clean m-HfO<sub>2</sub>(-111), Si atom (in CH3Cl2Si; bonded to C and 2 Cl, and to O of the surface) of reacted SiMeCl3 (split into CH3Cl2Si (on Hf and O) and Cl (on Hf)), at a coverage of 0.76/nm² by PBEsol ΔSCF on r²SCAN+rVV10 geometries (remark: not checked against measurements; other products may be lower) -> core-level Si 2p3/2 binding-energy shift (relative to Si bonded to C and 3 Cl in gaseous SiMeCl3) -0.92 eV
unpassivated (110) face of rutile-structured GeO<sub>2</sub>, ordered monolayer of the phosphonic acid C4H11O3P (R-PO(OH)2 → RPO3H* + H*, R = butyl, H* on a surface anion), 4.2 molecules/nm², 3 per cell by BEEF-vdW on rev-vdW-DF2 geometries (remark: this kind of calculation missed its lab check; sensitive to the slab's thickness; such changes were mostly too negative; not every molecule is bonded to the surface; protons moved, so the layer isn't quite the equation's product) -> Φ<sub>coated</sub> − Φ<sub>uncoated</sub> (step in E<sub>vac</sub> at zero band bending) -2.61 eV
cleavage of the Si–O bond by aqueous OH⁻ in the SiF<sub>3</sub>-OSi(OH)<sub>3</sub> cluster model of SiO<sub>2</sub>, extra explicit waters: 2, etchant: 1 M, mechanism: associative by PBE0-D3(BJ)/SMD//B3LYP-D4 (remark: this method missed its lab check; the change with temperature is unreliable) -> log10 of the Eyring rate constant per bond (s⁻¹) at 80 °C and 1 M etchant 1.6
Ge monovacancy near the interface between SiO<sub>2</sub> and Ge(001), 4.9 Å into the Ge from interface 1, Ge coordination 4 by TASK (remark: one site in one model; not converged with the cell's size; the same calculation in HSE06 missed its lab check) -> ε(-1/-2) − E<sub>VBM</sub>, Ge 0.30 eV, ε(-2/-3) − E<sub>VBM</sub>, Ge 0.68 eV
clean (110) surface of copper, surface Cu atom (bonded to 11 Cu, and to Mo of the adsorbate; 1.1 Å below the adsorbate-free surface's top heavy atom) beside the adsorbed product of the step MoO2Cl2 → MoO2Cl* + Cl*, at a coverage of 0.93/nm² by r²SCAN on r²SCAN+rVV10 geometries (remark: not fully relaxed in its magnetic state; the product may have lower forms) -> Cu Bader charge (ground state) -0.03 e, Bader charge of Cu with the core hole (hole charge included) 0.50 e
the reaction HF* → F* + H* on Si-terminated MnP-type RhSi(011) (axes b < a < c) precovered with 10.1 F per nm², 1.58 nm² cell by RPBE//rev-vdW-DF2 (remark: the surface itself rearranges; the layer rearranges into a lower form than its reference; the layer has a lower arrangement that the search missed; counts from the reactant's rearranged layer; the top may be too high, as its layer is in a higher form than the reactant's; may include a further rebuilding of the surface) -> forward activation barrier from the adsorbed reactant 0.50 eV
alpha-Al<sub>2</sub>O<sub>3</sub> (R-3c), Na<sub>Al</sub>, charge 0, spin 1, about C1 symmetry, nucleus: Al with 6 O at 1.81 to 2.02 Å, 1.88 Å from the atom with the most spin, mean of 2 alike by hybrid DFT (HSE06) (remark: the isotropic part lacks core polarization) -> principal ²⁷Al hyperfine coupling of smallest magnitude -12.4 MHz, aluminum-27 A-tensor principal value ranked second by magnitude -13.8 MHz, ²⁷Al principal hyperfine constant A<sub>ii</sub> (largest in magnitude) -14.0 MHz
NH<sub>2</sub> adsorbed on the Ru(10-15) surface with 1.8 preadsorbed acetylacetonate ligands per nm², 1.69 nm² cell, acac: acetylacetonate by RPBE//rev-vdW-DF2 (remark: the same calculation in rev-vdW-DF2 missed its lab check on clean surfaces) -> E<sub>form</sub> using NH<sub>3</sub> gas and H<sub>2</sub> gas as references -0.51 eV
amorphous gallium-zinc oxide (1:5 Ga:Zn), Zn atom (bonded to 4 O; 2.95 Å from the defect) at an O vacancy holding one H (charge -1; as H on metal; the missing O was bonded to 1 Ga and 2 Zn; nearest metals Ga at 1.5 Å, Zn at 1.5 Å, Zn at 1.9 Å, Zn at 3.1 Å and Zn at 3.2 Å) by DFT (r2SCAN) (remark: not checked against measurements; a learned potential made the glass; it may ionize in a larger cell; metals trap two of the electrons, and in HSE06 such forms are almost never as stable as charge +1; without the cell's charged background, about 0.2 eV higher per unit of positive charge; with the core hole its sign may differ) -> initial-state chemical shift of the Zn 1s binding energy from its mean in the defect-free film 0.08 eV, ΔE<sub>B</sub>(Zn 1s, initial state) with respect to the same site in the defect-free cell -0.12 eV
hexagonal La<sub>2</sub>O<sub>3</sub> (P-3m1), nearest-neighbor V<sub>O</sub>–Al<sub>La</sub> pair, charge -1, spin 1/2, on the O site with 4 La at a mean 2.39 Å, about Cs symmetry, nucleus: La with 7 O at 2.36 to 2.77 Å, 4.01 Å from the atom with the most spin, mean of 2 alike by r²SCAN on HSE06 geometries (remark: hardly checked against measurements for such a metal; the orbital term is left out, and may be large; the isotropic part lacks core polarization) -> A<sub>iso</sub>(¹³⁹La) 7.32 MHz, ¹³⁹La dipolar hyperfine term A<sub>dip</sub> (A∥ = A<sub>iso</sub> + 2A_dip) 0.24 MHz
amorphous indium-gallium oxide (1:5 In:Ga), Ga atom (bonded to 4 O; 2.67 Å from the defect) at interstitial H (charge -1; as H on metal; nearest metals Ga at 1.5 Å, Ga at 2.6 Å, Ga at 2.7 Å, In at 2.8 Å and Ga at 3.1 Å) by DFT (r2SCAN) (remark: not checked against measurements; a learned potential made the glass; usually not the lowest form at this charge; includes a lasting rearrangement of the glass; without the cell's charged background, about 0.2 eV higher per unit of positive charge; with the core hole its sign may differ) -> initial-state chemical shift of the Ga 1s binding energy from its mean in the defect-free film -0.19 eV, ΔE<sub>B</sub>(Ga 1s, initial state) with respect to the same site in the defect-free cell 0.03 eV
amorphous In-Zn oxide (In:Zn = 1:2), O atom (bonded to 1 In and 3 Zn; 3.55 Å from the defect) at an O vacancy holding one H (charge +1; as H on metal; the missing O was bonded to 4 Zn; nearest metals Zn at 1.9 Å, Zn at 1.9 Å, Zn at 2.0 Å, Zn at 2.5 Å and Zn at 3.5 Å) by DFT (r2SCAN) (remark: such values missed their lab check; a learned potential made the glass) -> C_Q(¹⁷O) 3.35 MHz, electric field gradient asymmetry parameter 0.77
near-interface Ga dangling bond (three N neighbours) with an extra H, Si<sub>3</sub>N<sub>4</sub> on GaN(1-100), 0.6 Å deep in GaN, measured from interface 1 by DFT (r2SCAN) (remark: one site in one model; a metastable level in HSE06; a lower structure may be missing; the carrier is trapped on other atoms nearby; the same calculation in HSE06 missed its lab check) -> E(+1/0) − E<sub>V</sub>, with E<sub>V</sub> of GaN 0.75 eV
etch reaction of GeH(GeH<sub>3</sub>)<sub>2</sub>-GeH<sub>3</sub> with NH<sub>4</sub>⁺/HF<sub>2</sub>⁻ (germanium cluster model, Ge-Ge bond breaking, aqueous), microsolvated by 3 additional H2O, c(preassociated etchant) = 1 mol/L, direct path without an adduct by B3LYP-D4/C-PCM (remark: this method missed its lab check; rough, as its top isn't a saddle; ωB97M-V's barriers for Ge and SiGe are far above those from measured etch rates) -> Gibbs free energy rise ΔG (25 °C, between the two barrier-defining points of ωB97M-V) 169.0 kJ mol⁻¹
HfO<sub>4</sub>Zr (Pc), Co<sub>Hf</sub>, polar orthorhombic phase, Hf and Zr in alternate (001) planes, charge 0, spin 5/2, about C1 symmetry, nucleus: O with 1 Co at 2.09 Å, 1 Hf at 2.10 Å and 2 Zr at 2.12 to 2.23 Å, 2.09 Å from the atom with the most spin by hybrid DFT (HSE06) (remark: a lower, rearranged state exists) -> isotropic hyperfine interaction with the oxygen-17 nucleus -9.89 MHz, electron–nuclear dipolar coupling constant T for ¹⁷O (A∥ = A<sub>iso</sub> + 2T) -4.05 MHz, ¹⁷O NQCC -1.00 MHz, asymmetry parameter η 0.86, site spin magnetisation (Voronoi-cell integration) 0.102 electrons, spin-up minus spin-down s occupation in the atom's PAW sphere 0.006 electrons
perovskite-type GdScO<sub>3</sub>, (110) thin film, 0% in-plane biaxial strain, P-1, pseudocubic setting with a ≤ b, single domain, clamped cell, 0 K by DFT-PBEsol (remark: not checked against measurements) -> isotropic average of the static dielectric tensor 26.4, static dielectric constant perpendicular to the film 28.3, static dielectric tensor component ε<sub>aa</sub> 24.4, total (electronic + ionic) dielectric constant along b 30.2, static relative permittivity along the c axis 24.5
ZnO (space group P63mc) with 1.39% Ti occupancy of the Zn sites (5.9×10²⁰ Ti atoms per cm³), periodic dopants in charge state q = 0, undoped lattice parameters from r2SCAN, w/o SOC by LAK on r²SCAN geometries (remark: not checked against measurements) -> mean energy of the third-lowest Ti d level in the conduction band (above the valence band edge) 3.93 eV, bottom of the third-lowest Ti d level in the conduction band (above the valence band edge) 3.68 eV, top of the third-lowest Ti d level in the conduction band (above the valence band edge) 4.25 eV, filling of the third-lowest Ti d level in the conduction band 0.0 %, share on Ti of the third-lowest Ti d level in the conduction band 54 %
EtOH adsorbed on GaAs(100)-(2×2), ending in As dimers with one H each, molecular adsorbate, areal density 0.78 nm⁻² by HSE06-D3//r²SCAN+rVV10 (remark: not checked against measurements) -> adsorption energy (negative if bound) -0.49 eV
β-Si<sub>3</sub>N<sub>4</sub>(0001) surface with 6.0 OH/nm² and 6.0 NH/nm², ordered monolayer of the aminosilane C11H19NSi (O-H* + R-SiMe2(NMe2) → O-SiMe2R* + HNMe2, R = benzyl), 2 molecules/nm², 1 per cell by optB88-vdW on rev-vdW-DF2 geometries (remark: not checked against measurements; the uncoated surface has a lower, rebuilt form) -> ΔE<sub>rxn</sub> per molecule (vs uncoated surface + gas, negative if favourable) -1.40 eV
amorphous indium-gallium oxide (3:1 In:Ga), O atom (of a hydroxyl; neighbours Ga at 2.11 Å (which has 6 O), In at 2.27 Å (6 O), In at 2.57 Å (6 O); H at 0.974 Å; 0.97 Å from the defect) at interstitial H (charge +1; as a hydroxyl; nearest metals Ga at 2.4 Å, In at 2.6 Å, In at 2.7 Å, In at 2.8 Å and In at 3.1 Å) by LAK ΔSCF on r²SCAN geometries (remark: a learned potential made the glass; without the cell's charged background, about 0.2 eV higher per unit of positive charge) -> O 1s XPS binding energy shift vs. the mean over O atoms in the defect-free film 1.28 eV
WSi2 (I4/mmm), free-standing 1.14 nm thick (110) film, 5 atomic layers, with 5.6 N atoms/nm² adsorbed in an ordered layer on the top face by RPBE on rescaled r²SCAN geometries (remark: not checked against measurements) -> nitrogen adsorption energy ΔE<sub>ads</sub> per adatom (referenced to ½ N<sub>2</sub>, negative if favorable, without zero-point correction) -0.23 eV
bare p(2×2) buckled-dimer (100) surface of germanium modified by adding 7.8 fluorine atoms per square nanometer, recoil ejection of F from the surface, 1.28 nm² slab at 0 K, outermost F launched along the outward normal, 1 bond to substrate Ge by HSE06 on r²SCAN geometries (remark: the same calculation in r2SCAN missed its lab check on differences between elements' cohesive energies) -> rigid dissociation energy for loss of neutral F (no atoms relaxed) 4.78 eV
H_O in a-InLaO (In:La = 5:1), site mean by HSE06 (relaxed in HSE06) (remark: a learned potential made the glass; not checked against measurements; the RPA puts such levels lower in energy; some of its traps are shallow in r2SCAN, and may ionise in a larger cell) -> (+/−) level's depth below the conduction band minimum -0.77 eV, depth of the ε(+1/-1) transition level below the CBM, after any downhill hop at each charge -0.90 eV
COOH on rhodium(111) with a Me-amd precoverage of 2.5 per nm², 1.57 nm² cell, Me-amd: N,N'-dimethylacetamidinate by rev-vdW-DF2 (remark: this method missed its lab check on clean surfaces) -> formation energy E<sub>f</sub> with respect to gaseous H<sub>2</sub>O, CH<sub>4</sub> and H<sub>2</sub> 0.88 eV
solid Re(C13H19)(CO)2 (C13H19 has SMILES C=CCCc1c(C)c(C)c(C)[c-]1C), molecular crystal, space group P21/c, Z = 4 in the primitive cell by PBE0-D4//rev-vdW-DF2 (remark: the same calculation in rev-vdW-DF2 missed its lab check on differences between like compounds) -> electronic sublimation energy (no vibrational corrections) 105.0 kJ mol⁻¹, enthalpy of sublimation at 298 K, estimated as the static sublimation energy minus 2RT 100.1 kJ mol⁻¹, static sublimation energy (D4 dispersion term only) 109.4 kJ mol⁻¹
NTa<sub>2</sub> (P-31m), Ar hopping between interstitial positions, (001) in-plane diffusion, highest-lying saddle configuration, argon neighboured by 6 Ta and 4 N by DFT (r2SCAN) (remark: rough, from a coarse k-mesh) -> relaxation volume ΔV<sub>rel</sub> 17.1 Å³
AlAs (F-43m), under a constant hydrostatic pressure of 8 GPa, in shear on (111) along [11-2], other stresses relaxed, stress and strain counted from the hydrostatic state by DFT (r2SCAN) -> volumetric strain at a shear strain of 1.4% 0.0 %, volumetric strain at a shear strain of 3.5% -0.1 %, volumetric strain at a shear strain of 7% -0.2 %, volumetric strain at a shear strain of 10.5% -0.4 %, volumetric strain at a shear strain of 14% -0.7 %, volumetric strain at a shear strain of 17.5% -1.1 %
CH<sub>3</sub>C on Ir(100), slab cell with a surface area of 1.19 nm² by RPBE//rev-vdW-DF2 (remark: at best metastable in rev-vdW-DF2; a forced packing, past saturation) -> adlayer formation energy per adsorbate at 11.8/nm², with gaseous CH<sub>4</sub> and H<sub>2</sub> as reference states 2.94 eV
hydroxylated α-cristobalite SiO<sub>2</sub>(101) (single silanols, 4.9 OH/nm²), reaction O-Ta(NtBu)(NMe2)2* + NH3 → O-Ta(NtBu)(NH2)(NMe2)* + HNMe2 (co-reactant's ligand exchange; following O-H* + Ta(NtBu)(NMe2)3 → O-Ta(NtBu)(NMe2)2* + HNMe2; the grafted Ta is bonded to one O of the surface), A<sub>cell</sub> = 1.63 nm² by r²SCAN+rVV10 (remark: not checked against measurements) -> reactant adsorption energy (negative if bound) -0.75 eV, E<sub>rxn</sub> (non-interacting reactants to non-interacting products) 0.20 eV, energy of reaction ΔE<sub>r</sub> at the most favourable site studied (reactants and products both separated) 0.11 eV, energy change on going from infinitely separated reactants to surface-bound products, before any desorb -0.51 eV, gaseous product desorption energy 0.71 eV
aqueous cleavage of the B-N bond of B(OH)<sub>2</sub>-NHBH<sub>2</sub> (a cluster model of boron nitride) by water, microsolvated by 3 additional waters, in pure water, associative channel, not the lowest located by DLPNO-CCSD(T)/CBS//B3LYP-D4 plus ωB97M-V/SMD solvation (remark: this method missed its lab check; a structure keeps a stray imaginary mode) -> Gibbs free energy barrier at 25 °C (largest rise from the reactants or any preceding minimum) 113.5 kJ mol⁻¹
4H-CSi, defect pair of a vanadium atom occupying a Si lattice site and a Sc atom occupying a Si lattice site, 4H polytype, charge -1, spin 1/2, on the quasi-cubic site of Si and the quasi-cubic site of Si, about C1 symmetry, nucleus: V with 4 C at 1.88 to 2.00 Å, part of the defect and with the most spin by DD-PBE0 on HSE06 geometries -> site spin magnetisation (Voronoi-cell integration) 0.985 electrons
Ge–Ge oxidation in Ge(OH)<sub>2</sub>F–GeH<sub>3</sub> (Ge cluster model) by CH3CO3H(aq), microsolvated by 3 additional H2O, c(etchant) = 1 mol/L, oxidation in multiple steps by PBE0-D3(BJ)/SMD//B3LYP-D4 (remark: this method missed its lab check; the change with temperature is unreliable; ωB97M-V's barriers for Ge and SiGe are far above those from measured etch rates) -> log10 of the Eyring rate constant per bond (s⁻¹) at 80 °C and 1 M etchant -2.8